Simulation summary

When Sn-site Pb in GeSi10Sn (Pmm2, orthorhombic) (sublattice concentration 1/4) is calculated with r²SCAN+rVV10, the calculated maximum bandgap in the neighbourhood of the Fermi energy is 0.321 eV and the calculated occupied-unoccupied gap is 0.321 eV. When Tl substituting for Cs in CsCaBr3 (Cmcm) (1 in 6) is calculated with DSH (remark: doubtful: the step to a band edge, which was taken from another method's bands, may not hold here), the calculated maximum bandgap in the neighbourhood of the Fermi energy is 7.312 eV and the calculated occupied-unoccupied gap is 7.312 eV. When Fe-site Ru in zirconium iron platinum antimonide Zr2FePtSb2 (I-42d, tetragonal) (sublattice concentration 1/4) is calculated with RS-DDH, the calculated maximum bandgap in the neighbourhood of the Fermi energy is 1.330 eV and the calculated occupied-unoccupied gap is 1.330 eV. We ran AM05 on a neutral Hg-on-Zn antisite (site 2 of 4) in HgS2Te3Zn4 (Cm, monoclinic) (30 atoms/cell) and found that its calculated maximum bandgap in the neighbourhood of the Fermi energy is 0.473 eV and its calculated occupied-unoccupied gap is 0.473 eV.